At the r2SCAN meta-GGA level, interstitial O diffusion in N2TaTi (I41/amd) (on the way O takes a site of N and pushes that atom out, at the highest saddle for diffusion in three dimensions, O next to 2 Ti and 2 Ta and 2 N, host N displaced off the lattice sites) (remark: the real crystal is probably full of vacancies, unlike this ideal one) shows a q_Bader(O) of -1.25 e and a V_Bader(O) of 8.1 Å^3.
At the r2SCAN on r2SCAN+rVV10 geometries level, an O atom (bonded to 2 H, and to Zn of the surface; donating 2 H bonds to O) of intact adsorbed H2O on hydroxylated w-ZnO(0001) with a bridging OH coverage of 5.6 nm⁻² (coverage 0.92 per nm²) (remark: the slab has an unscreened polarization field; a bond of the surface opens) shows a ground-state q_Bader(O) of -1.35 e, a Bader charge on O in the core-hole state, including the charge of the hole of -0.84 e and a number of electrons gained by the adsorbate on core-hole formation from Bader analysis, which overestimates the charge transfer of 0.28.
At the r2SCAN on r2SCAN+rVV10 geometries level, an O atom (in C9H21O3Ti; bonded to C and Ti, and to In of the surface; one of 2 alike) of the adsorbed product of the step O-H* + Ti(OiPr)4 → O-Ti(OiPr)3* + iPrOH on hydroxylated bixbyite In2O3(111), with 3.4 bridging OH per nm² (coverage 0.56 per nm²) (remark: the product may have lower forms) shows a ground-state q_Bader(O) of -1.19 e, a Bader charge on O in the core-hole state, including the charge of the hole of -0.72 e and a number of electrons gained by the adsorbate on core-hole formation from Bader analysis, which overestimates the charge transfer of 0.23.
At the r2SCAN meta-GGA level, Hf on Zr's site next to interstitial H in monoclinic ZrO2 (P21/c) (charge +1) shows an O Bader charge (one atom, 1.2 Å from the defect center) of -1.33 e, an O Bader charge (one atom, 1.6 Å from the defect center) of -1.32 e, an O Bader charge (one atom, 2.2 Å from the defect center) of -1.30 e, an O Bader charge (one atom, 2.5 Å from the defect center) of -1.35 e, an O Bader charge (one atom, 2.8 Å from the defect center) of -1.35 e and a Zr Bader charge (one atom, 2.9 Å from the defect center) of 2.66 e.
According to r2SCAN on r2SCAN+rVV10 geometries, a surface O atom (bonded to H and Si, and to Co of the adsorbate; donating an H bond to O; 0.1 Å below the adsorbate-free surface's top heavy atom) beside the adsorbed product of the step O-Co(C5H5)* + H2S → O-Co(SH)* + CpH (earlier: CoCp2 binds at O-H and loses Cp as CpH) on α-cristobalite SiO2(101) with 4.9 single silanols per nm² (coverage 0.61 per nm²) (remark: the product may have lower forms) has a ground-state q_Bader(O) of -1.46 e and a Bader charge on O in the core-hole state, including the charge of the hole of -0.90 e.
At the r2SCAN meta-GGA level, the Ga–vacancy complex (Ga_Mg–V_Mg) in MgO (charge -1, atom: O with 5 Mg at 1.98 to 2.05 Å, 2.2 Å from the defect) shows an O Bader charge q (ground state) of -1.65 e and an O Bader charge variation ΔQ with respect to the perfect lattice of 0.02 e.
At the r2SCAN on r2SCAN+rVV10 geometries level, an O atom (bonded to C; O-C 1.14 Å; one of 2 alike) of intact adsorbed Cr(CO)6 on surface-hydroxylated m-HfO2(-111) (2.3 OH_t and 2.3 OH_br per nm²) (coverage 0.76 per nm²) (remark: a bond of the surface opens) shows a ground-state q_Bader(O) of -1.14 e.
According to r2SCAN on r2SCAN+rVV10 geometries, an O atom (in C4H10AlO3; bonded to H, O and Al; donating an H bond to O) of the adsorbed product of the step O-AlEt2* + O3 → O-AlEt(CH2CH2-OOOH)* (earlier: AlEt3 monomer binds at O-H and loses Et as C2H6) on hydroxyl-covered (0001) face of alpha-Al2O3 bearing 15.3 bridged OH groups per square nanometre (coverage 0.73 per nm²) (remark: the product may have lower forms; less sure, as electrons probably drifted into a level that the hole pulls down) has a Bader charge on O in the core-hole state, including the charge of the hole of -0.49 e and a number of electrons gained by the adsorbate on core-hole formation from Bader analysis, which overestimates the charge transfer of 0.18.